formula; case; functional; remark; bond dissociation energy (BDE) at 0 K [eV]
scission of the bond to H in gaseous CF3CH=CHF yielding CF3CHCF; parent molecule: (E)-1,3,3,3-tetrafluoropropene; r2SCAN-D4//ωB97X-D3(BJ); not checked against measurements; 4.61
gas-phase dissociation HfMe(OMe) → Hf(OMe) + CH3; -; r2SCAN-D4//ωB97X-D3(BJ); not checked against measurements; 2.64
Si(OH)3 + Cl channel of gas-phase SiCl(OH)3 dissociation; -; r2SCAN-D4//ωB97X-D3(BJ); not checked against measurements; 4.95
removal of CF3 from gaseous Si(CF3)Cl3 to leave SiCl3; -; ωB97M-V//ωB97X-D3(BJ); not checked against measurements; 3.72
removal of NH2 from gaseous Sn(NH2)2 to leave Sn(NH2); -; B2GP-PLYP-D3(BJ)//ωB97X-D3(BJ); not checked against measurements; 3.21
scission of a free C4H2 molecule yielding two separate C2H fragments; parent molecule: butadiyne; CCSD(T)//ωB97X-D3(BJ); not checked against measurements; 6.94
gas-phase dissociation BHMe → BMe + H; -; B2GP-PLYP-D3(BJ)//ωB97X-D3(BJ); not checked against measurements; 3.21
AlH(OH2) + H channel of gas-phase AlH2(OH2) dissociation; -; B2GP-PLYP-D3(BJ)//ωB97X-D3(BJ); "not checked against measurements; a structure keeps a stray imaginary mode"; 2.28